According to PBEsol on HSE06 geometries, the C_{N}–N_{O} center in sinoite (Si2N2O) (charge +1, spin 1/2, about C1 symmetry, nucleus: Si with 1 O at 1.64 Å, 2 N at 1.70 to 1.71 Å and 1 C at 2.02 Å, 3.15 Å from the atom with the most spin) (remark: the isotropic part lacks core polarization) has an A_iso(²⁹Si) of -72.1 MHz and an anisotropic HF interaction constant b for ²⁹Si (defined by A∥ = a + 2b) of -9.13 MHz. According to DFT-r2SCAN, an extra Ag atom in amorphous Ta2O5 (charge +2, mean over cells' lowest sites) (remark: a learned potential made the glass) has a Bader charge of Ag of 1.07 e and a total magnetic moment of 1 μB. At the rev-vdW-DF2 level, CH3OH* + F* → CH3O* + HF* on Pt(111) (remark: not checked against measurements) shows a ΔrE for separately adsorbed species of 0.01 eV. According to r2SCAN on HSE06 geometries, the Te_{Si}–F_{i} center in diamond cubic Si [Fd-3m] (charge 0, spin 1/2, about C3v symmetry, nucleus: Te with 4 Si at 2.61 to 2.90 Å, part of the defect, 2.61 Å from the atom with the most spin) (remark: the cell is far too small for this state; sensitive to the k-mesh) has a local spin population from Voronoi analysis of 0.029 electrons. According to DFT-HSE06, a Te_{S} center in zincblende ZnS has a Te–Zn nearest-neighbour bond length for charge +1 of 2.58 angstrom and a displacement of Te from the lattice site in charge state +1 of 0.03 angstrom. At the TASK level, interstitial C near the interface of SiO2 on 4H-SiC(11-20) (6.3 Å into the 4H-SiC from interface 2, bonded to 1 C + 2 Si at charge +2, bonded to 1 C + 3 Si at charge -2) (remark: one site in one model; shallow levels aren't counted) shows a favored charge state with the Fermi energy at the 4H-SiC VBM of 2 e and a stable charge q for a Fermi energy at the 4H-SiC conduction-band edge of -2 e. According to HISS, the P_{N}–F_{i} center in wurtzite GaN (total magnetic moment 1 μB for q = 0 and 0 μB for q = -1) (remark: one charge is never the lowest (negative U); such values missed their lab check) has a photoluminescence linewidth at 0 K for recombination of a conduction-band electron with the defect in charge state 0 of 0.57 eV and a PL FWHM (0 K, hole capture, initial charge -1) of 0.41 eV. At the r2SCAN with a full core hole level, an O atom (neighbours Ga at 1.86 Å (which has 4 O), Ga at 1.91 Å (4 O), In at 2.13 Å (5 O)) in amorphous In-Ga-Zn oxide (In:Ga:Zn = 2:3:1) (defect-free, quenched sample 7, rearranged to a lower form, 1 eV broadening, energy scale calibrated to ZnO's measured peak) (remark: not checked against measurements; a learned potential made the glass) shows an O K-edge XANES peak height (absolute cross section, peak 1 of 4) of 1.30 Mb, a σ_abs at O K-edge peak 2 of 4 of 1.11 Mb, a photoabsorption cross-section σ at the 3rd of 4 O K-edge peaks of 0.37 Mb and an O K-edge XAS peak cross-section (peak 4 of 4) of 0.40 Mb. At the PBEsol on r2SCAN geometries level, an extra Sc atom in organosilicate glass (SiCOH) with one methyl group to each Si (charge 0, mean over cells' lowest sites) (remark: not checked against measurements; the glass is a bond-switching model) shows an incorporation energy with respect to bulk Sc of 1.48 eV and a solution energy referenced to the isolated Sc atom of -3.06 eV. According to collision-limit rate theory on CCSD(T)//ωB97X-D3(BJ), ZrH2F2 + H2 → ZrH3F + HF (gas-phase protonolysis) (remark: the same calculation in ωB97M-V missed its lab check on rates; no saddle was found, and the real rate may be far lower) has a log10 rate constant (upper bound, cm3 molecule-1 s-1, 100 °C, high-P limit) of -40.8, a log10 rate constant (upper bound, cm3 molecule-1 s-1, 200 °C, high-P limit) of -33.9, a log10 rate constant (upper bound, cm3 molecule-1 s-1, 300 °C, high-P limit) of -29.4 and a log10 rate constant (upper bound, cm3 molecule-1 s-1, 400 °C, high-P limit) of -26.3. According to PBE0-D4//rev-vdW-DF2, solid Os(C9H5F3N3)2(CO)2 (C9H5F3N3 has SMILES FC(F)(F)c1cc(-c2ccccn2)[n-]n1) (type: molecular crystal, space group: P2/c, Z (primitive): 4, model: ordered (actual crystal disordered)) (remark: the same calculation in rev-vdW-DF2 missed its lab check on differences between like compounds; melting and decomposition are ignored; this method overstates metal-organics' vapor pressures, on average over tenfold; a very soft mode may overstate the entropy and pressure) has a log10 vapour pressure (Pa) at 25 °C of -8.7, a log10 vapour pressure (Pa) at 175 °C of 0.2, a log10 vapour pressure (Pa) at 225 °C of 2.0, a log10 vapour pressure (Pa) at 275 °C of 3.4 and a sublimation temperature at 1 Torr vapor pressure of 502 K. At the r2SCAN on HSE06 geometries level, a Zn_{Mg} center in cubic MgO [Fm-3m] (charge +1, spin 1/2, about D2h symmetry, nucleus: O with 1 Zn at 2.02 Å and 5 Mg at 2.13 to 2.23 Å, with the most spin, mean of 2 alike) shows a nuclear quadrupole coupling constant of ¹⁷O of -5.67 MHz and a local spin population from Voronoi analysis of 0.201 electrons.